First-principles data

compound & space group & case & method & remark & result \\
\hline
monoclinic ZrO2 & P21/c & La on Zr's site next to Ta on Zr's site, charge -1, spin 1/2, about C1 symmetry, nucleus: O with 1 Zr at 2.02 Å, 1 Ta at 2.03 Å and 1 La at 2.41 Å, 2.03 Å from the atom with the most spin & DFT-HSE06 & - & isotropic hyperfine parameter a for ¹⁷O 5.27 MHz; anisotropic ¹⁷O hyperfine coupling constant b (A∥ = a + 2b) -2.66 MHz; oxygen-17 quadrupole coupling constant (QCC) -2.02 MHz; quadrupolar asymmetry parameter η$_Q$ 0.75; spin density integrated over the atom's Voronoi cell 0.033 electrons; PAW-sphere s spin population of the atom -0.001 electrons \\
magnesia & Fm-3m, #225 & substitutional gallium on the magnesium site adjacent to a vacant magnesium site, charge 0, spin 1/2, about Cs symmetry, nucleus: O with 6 Mg at 2.08 to 2.14 Å, 2.94 Å from the atom with the most spin, mean of 2 alike & r2SCAN on HSE06 geometries & HSE06, which gave the structure, may spread the hole too far; in a test radical the isotropic part was over 25% off the all-electron value & isotropic hyperfine parameter a for ¹⁷O -3.60 MHz; anisotropic ¹⁷O hyperfine coupling constant b (A∥ = a + 2b) -5.60 MHz \\
θ-Al2O3 & C2/m & N on O's site next to a vacancy of Al, charge 0, spin 1, on the Al site with 4 O at a mean 1.77 Å and the O site with 3 Al at a mean 1.83 Å, about Cs symmetry, nucleus: O with 1 N at 1.27 Å and 2 Al at 1.94 to 1.95 Å, 1.27 Å from the atom with the most spin & DFT-HSE06 & - & isotropic hyperfine parameter a for ¹⁷O -27.7 MHz; anisotropic ¹⁷O hyperfine coupling constant b (A∥ = a + 2b) 16.1 MHz; oxygen-17 quadrupole coupling constant (QCC) -8.49 MHz; quadrupolar asymmetry parameter η$_Q$ 0.33; spin density integrated over the atom's Voronoi cell 0.341 electrons; PAW-sphere s spin population of the atom 0.008 electrons \\
HfZrO4 & Pc & W on Hf's site next to a vacancy of Zr, polar orthorhombic phase, Hf and Zr in alternate (001) planes, charge -3, spin 1/2, about C1 symmetry, nucleus: O with 1 W at 2.09 Å, 2 Zr at 2.14 to 2.38 Å and 1 Hf at 2.23 Å, 2.09 Å from the atom with the most spin & r2SCAN on HSE06 geometries & in a test radical the isotropic part was over 25% off the all-electron value & isotropic hyperfine parameter a for ¹⁷O -4.57 MHz; anisotropic ¹⁷O hyperfine coupling constant b (A∥ = a + 2b) -4.84 MHz \\
monoclinic hafnia & P2$_1$/c, #14 & substitutional carbon on the oxygen site adjacent to substitutional lanthanum on the hafnium site, charge -2, spin 1/2, on the O site with 4 Hf at a mean 2.20 Å, about C1 symmetry, nucleus: O with 2 Hf at 1.97 to 2.05 Å and 1 La at 2.27 Å, 4.43 Å from the atom with the most spin & DFT-HSE06 & - & isotropic hyperfine parameter a for ¹⁷O -10.3 MHz; anisotropic ¹⁷O hyperfine coupling constant b (A∥ = a + 2b) -2.12 MHz; oxygen-17 quadrupole coupling constant (QCC) 1.61 MHz; quadrupolar asymmetry parameter η$_Q$ 0.30; spin density integrated over the atom's Voronoi cell 0.013 electrons; PAW-sphere s spin population of the atom 0.001 electrons \\
rutile SnO2 & P42/mnm & Hg on Sn's site, charge 0, spin 1, about D2h symmetry, nucleus: O with 3 Sn at 2.06 to 2.07 Å, 4.68 Å from the atom with the most spin, mean of 2 alike & PBEsol on HSE06 geometries & - & isotropic hyperfine parameter a for ¹⁷O -5.84 MHz; anisotropic ¹⁷O hyperfine coupling constant b (A∥ = a + 2b) -2.68 MHz; oxygen-17 quadrupole coupling constant (QCC) 6.66 MHz; spin density integrated over the atom's Voronoi cell 0.032 electrons \\
beta-gallium(III) oxide & C2/m, #12 & substitutional aluminum on the gallium site adjacent to substitutional lithium on the gallium site, charge 0, spin 1, on the Ga site with 4 O at a mean 1.84 Å and the Ga site with 6 O at a mean 2.00 Å, about C1 symmetry, nucleus: O with 3 Ga at 1.85 to 2.00 Å, 2.49 Å from the atom with the most spin & PBEsol on HSE06 geometries & - & isotropic hyperfine parameter a for ¹⁷O -12.4 MHz; anisotropic ¹⁷O hyperfine coupling constant b (A∥ = a + 2b) -14.9 MHz; oxygen-17 quadrupole coupling constant (QCC) 2.57 MHz; spin density integrated over the atom's Voronoi cell 0.185 electrons \\
zircon-type hafnium orthosilicate & - & substitutional antimony on the hafnium site, charge 0, spin 1/2, about D2d symmetry, nucleus: O with 1 Si at 1.62 Å, 1 Hf at 2.11 Å and 1 Sb at 2.31 Å, 2.31 Å from the atom with the most spin, mean of 4 alike & r2SCAN on HSE06 geometries & this charge is never the stable one; in a test radical the isotropic part was over 25% off the all-electron value & isotropic hyperfine parameter a for ¹⁷O -24.1 MHz; anisotropic ¹⁷O hyperfine coupling constant b (A∥ = a + 2b) -8.98 MHz \\
alpha-quartz silicon dioxide & - & substitutional boron on the silicon site adjacent to substitutional sulfur on the oxygen site, charge 0, spin 1/2, about C1 symmetry, nucleus: O with 2 Si at 1.61 Å, 3.19 Å from the atom with the most spin & DD-PBE0 on HSE06 geometries & - & isotropic hyperfine parameter a for ¹⁷O -6.23 MHz; anisotropic ¹⁷O hyperfine coupling constant b (A∥ = a + 2b) -1.67 MHz; oxygen-17 quadrupole coupling constant (QCC) -5.63 MHz; spin density integrated over the atom's Voronoi cell 0.013 electrons \\
argutite (germania) & - & substitutional aluminum on the germanium site adjacent to substitutional aluminum on the germanium site, charge 0, spin 1, about Cs symmetry, nucleus: O with 1 Al at 1.98 Å and 2 Ge at 1.98 to 2.04 Å, 2.86 Å from the atom with the most spin & DFT-HSE06 & - & isotropic hyperfine parameter a for ¹⁷O -27.4 MHz; anisotropic ¹⁷O hyperfine coupling constant b (A∥ = a + 2b) -62.4 MHz; oxygen-17 quadrupole coupling constant (QCC) -11.7 MHz; quadrupolar asymmetry parameter η$_Q$ 0.31; spin density integrated over the atom's Voronoi cell 0.818 electrons; PAW-sphere s spin population of the atom 0.013 electrons \\
cubic yttria & - & substitutional germanium on the yttrium site adjacent to a vacant oxygen site, charge -2, spin 1/2, on the Y site with 6 O at a mean 2.28 Å, about C1 symmetry, nucleus: O with 4 Y at 2.27 to 2.36 Å, 3.7 Å from the atom with the most spin & DFT-HSE06 & - & isotropic hyperfine parameter a for ¹⁷O -8.15 MHz; anisotropic ¹⁷O hyperfine coupling constant b (A∥ = a + 2b) -2.65 MHz; oxygen-17 quadrupole coupling constant (QCC) 0.77 MHz; quadrupolar asymmetry parameter η$_Q$ 0.88; spin density integrated over the atom's Voronoi cell 0.034 electrons; PAW-sphere s spin population of the atom 0.001 electrons \\
zincite (zinc(II) oxide) & - & substitutional iridium on the zinc site, charge +2, spin 1/2, about Cs symmetry, nucleus: O with 1 Ir at 1.94 Å and 3 Zn at 2.01 to 2.10 Å, 1.94 Å from the atom with the most spin, mean of 2 alike & DD-PBE0 on HSE06 geometries & sensitive to the k-mesh & isotropic hyperfine parameter a for ¹⁷O -26.9 MHz; anisotropic ¹⁷O hyperfine coupling constant b (A∥ = a + 2b) -20.1 MHz; oxygen-17 quadrupole coupling constant (QCC) -6.50 MHz; spin density integrated over the atom's Voronoi cell 0.108 electrons \\
antiferrodistortive STO & - & substitutional rhenium on the titanium site, charge +1, spin 1, about C1 symmetry, nucleus: O with 1 Ti at 1.91 Å, 1 Re at 2.00 Å and 2 Sr at 2.75 to 2.77 Å, 2.0 Å from the atom with the most spin & PBEsol on HSE06 geometries & some of the distortion may be the host's own & isotropic hyperfine parameter a for ¹⁷O 2.28 MHz; anisotropic ¹⁷O hyperfine coupling constant b (A∥ = a + 2b) 1.84 MHz; oxygen-17 quadrupole coupling constant (QCC) -2.41 MHz; spin density integrated over the atom's Voronoi cell 0.072 electrons \\
4H-silicon carbide & P6$_3$mc, #186 & substitutional scandium on the silicon site adjacent to the oxygen interstitial, 4H polytype, charge 0, spin 1/2, on the quasi-cubic site of Si, about Cs symmetry, nucleus: O with 1 C at 1.36 Å, 1 Si at 1.66 Å and 1 Sc at 2.03 Å, part of the defect, 1.36 Å from the atom with the most spin & PBEsol on HSE06 geometries & - & isotropic hyperfine parameter a for ¹⁷O -5.05 MHz; anisotropic ¹⁷O hyperfine coupling constant b (A∥ = a + 2b) -11.9 MHz; oxygen-17 quadrupole coupling constant (QCC) 8.29 MHz; spin density integrated over the atom's Voronoi cell 0.075 electrons \\
Si2N2O & Cmc21 & C on N's site next to P on Si's site, charge +1, spin 1/2, about C1 symmetry, nucleus: O with 1 P at 1.56 Å and 1 Si at 1.69 Å, 2.63 Å from the atom with the most spin & DD-PBE0 on HSE06 geometries & - & isotropic hyperfine parameter a for ¹⁷O -25.8 MHz; anisotropic ¹⁷O hyperfine coupling constant b (A∥ = a + 2b) -5.06 MHz; oxygen-17 quadrupole coupling constant (QCC) -7.46 MHz; spin density integrated over the atom's Voronoi cell 0.030 electrons \\
cubic indium(III) oxide & - & substitutional ruthenium on the indium site, charge +1, spin 1, on the In site with 6 O at a mean 2.18 Å, about Ci symmetry, nucleus: O with 1 Ru at 1.97 Å and 3 In at 2.22 to 2.30 Å, 1.97 Å from the atom with the most spin, mean of 2 alike & PBEsol on HSE06 geometries & - & isotropic hyperfine parameter a for ¹⁷O -1.40 MHz; anisotropic ¹⁷O hyperfine coupling constant b (A∥ = a + 2b) 4.83 MHz; oxygen-17 quadrupole coupling constant (QCC) -2.44 MHz; spin density integrated over the atom's Voronoi cell 0.126 electrons \\